crystal & symmetry & theory & optical absorption edge at 10 μm⁻¹ (direct transitions only) [eV] & direct absorption coefficient at 589 nm [per μm] & η$_{max}$ of an ideal 0.5 μm thick solar cell (direct transitions only) [%] \\
\hline
AlCs$_2$H$_6$K & Fm$\bar{3}$m, no. 225 & r²SCAN shifted to the HSE06 gap & 5.16 & 0.00 & 0.0 \\